Task: estimate the PET-OMat-S (machine-learned potential) result for PbSr3Li4N4 in I-42m (remark: doubtful: the cell and its end members may not have kept one structure).
Answer: energy of mixing ΔE_mix (reference states: LiSrN and LiPbN, both in space group P42/mmc) -23.00 meV/atom